DFT results

We ran hybrid DFT (HSE06) on ordered InTe0.75S0.25 (Fmm2, orthorhombic) and found that its mean distance from S to its 2 nearest neighbours is 2.485 Å. When GeSSe (P21/c) is calculated with rev-vdW-DF2, the mean distance from S to its 2 nearest neighbours is 2.248 Å. When CdBe2Se2S (Cc, monoclinic) is calculated with hybrid DFT (HSE06), the mean distance from S to its 2 nearest neighbours is 2.135 Å and the mean distance from Se to its 2 nearest neighbours is 2.242 Å. We ran DFT (r2SCAN) on WSO2 (Cmmm) and found that its mean distance from S to its 2 nearest neighbours is 2.288 Å.